BaAg2SnS2Se2 (space group C2), P substituting for Se, 1 in 8
functional: PET-OMAD-S (machine-learned potential)
substitution energy E_sub: 1.32 eV

trigonal As1 Ti2 (space group P31m, no. 157), substitutional tantalum on the titanium site (11-fold site), 1 in every 18 substituted
functional: OFR2
remark: doubtful: it includes the strain energy of another functional's geometry
substitution energy E_sub: 0.85 eV

trigonal titanium disilicide (space group P3_212, no. 153), substitutional zinc on the silicon site, 1 in every 18 substituted
functional: DFT (LDA)
remark: doubtful: it includes the strain energy of another functional's geometry
substitution energy E_sub: 1.44 eV

delafossite copper(I) aluminate (space group R-3m, no. 166), substitutional palladium on the aluminum site, 1 in every 13 substituted
functional: r²SCAN+D3(BJ)-ATM
substitution energy E_sub: 7.97 eV

BaNiRuGe2 (space group I-4m2), Fe substituting for Ru, 1 in 5
functional: DFT (r2SCAN)
substitution energy E_sub: 1.22 eV

trigonal Pb2 S2 Se1 Sn1 (space group P-3m1, no. 164), substitutional arsenic on the selenium site, 1 in every 4 substituted
functional: vdW-DF2
remark: doubtful: it includes the strain energy of another functional's geometry
substitution energy E_sub: 1.85 eV

tetragonal Ba2 Bi1 Ca2 O1 P1 (space group I4mm, no. 107), substitutional rubidium on the barium site (6-fold site), 1 in every 10 substituted
functional: PET-OMAD-S (machine-learned potential)
substitution energy E_sub: 1.58 eV

hexagonal Pd2 Sb1 Zr1 (space group P6_3/mmc, no. 194), substitutional silicon on the antimony site, 1 in every 8 substituted
functional: r²SCAN+D3(BJ)-ATM
substitution energy E_sub: -0.21 eV

monoclinic As1 B5 P2 Sb2 (space group C2, no. 5), substitutional bismuth on the antimony site, 1 in every 8 substituted
functional: SevenNet-l3i5 (machine-learned potential)
substitution energy E_sub: 1.13 eV

Sr2RhPt3Si4 (space group P-4m2), La substituting for Sr, 1 in 8
functional: DFT-PBEsol
substitution energy E_sub: -1.01 eV

CaNi4O8 (space group R-3m), B substituting for O (site 1 of 2), 1 in 16
functional: r²SCAN+rVV10
substitution energy E_sub: 1.30 eV

orthorhombic Cu2 La1 Sb2 (space group Cmme, no. 67), substitutional phosphorus on the antimony site (5-fold site), 1 in every 12 substituted
functional: DFT (r2SCAN)
substitution energy E_sub: -0.50 eV

triclinic S2 Se2 V1 W1 (space group P1, no. 1), substitutional arsenic on the sulfur site (site 4 of 4), 1 in every 8 substituted
functional: HSE06+D3(BJ)
remark: doubtful: the cell isn't fully relaxed
substitution energy E_sub: 1.99 eV

UPS (space group P4/nmm), As substituting for S, 1 in 8
functional: DFT-PBEsol
substitution energy E_sub: 1.69 eV

tetragonal As3 In6 P2 Sb1 (space group P-4m2, no. 115), substitutional tin on the antimony site, 1 in every 4 substituted
functional: DFT (r2SCAN)
substitution energy E_sub: 0.76 eV

Sc3TlB (space group R-3m), Se substituting for B, 1 in 7
functional: DFT-PBEsol
substitution energy E_sub: -2.55 eV

tetragonal lead diselenide (space group I4/mcm, no. 140), substitutional tungsten on the lead site, 1 in every 8 substituted
functional: DFT (r2SCAN)
remark: doubtful: it includes the strain energy of another functional's geometry
substitution energy E_sub: 3.37 eV

ZrTaSe4 (space group P-3m1), S substituting for Se (next to 3 Ta), 1 in 16
functional: r²SCAN+SOC
remark: doubtful: it includes the strain energy of another functional's geometry
substitution energy E_sub: -0.32 eV

NaLiPo (space group P4/nmm), Zn substituting for Li, 1 in 8
functional: DFT (r2SCAN)
substitution energy E_sub: 2.36 eV

tetragonal Al1 Ga3 In4 Se8 (space group P-42m, no. 111), substitutional mercury on the indium site, 1 in every 8 substituted
functional: DFT (r2SCAN)
substitution energy E_sub: 0.95 eV

orthorhombic thallium pentaphosphide (space group Pmc2_1, no. 26), substitutional sulfur on the phosphorus site (site 4 of 8), 1 in every 20 substituted
functional: PET-OMat-S (machine-learned potential)
substitution energy E_sub: -0.27 eV

tetragonal Al1 Hf1 Pd6 (space group P4/mmm, no. 123), substitutional silver on the palladium site (next to 4 Hf and 8 Pd), 1 in every 24 substituted
functional: r²SCAN+rVV10
substitution energy E_sub: 0.78 eV

monoclinic B1 S4 Sr1 Y1 (space group P2_1/m, no. 11), substitutional germanium on the boron site, 1 in every 4 substituted
functional: PET-OMAD-S (machine-learned potential)
substitution energy E_sub: 1.33 eV

Cr3Si-type Ti3Pt, substitutional iridium on the titanium site, 1 in every 24 substituted
functional: MS1
remark: doubtful: it includes the strain energy of another functional's geometry
substitution energy E_sub: -1.32 eV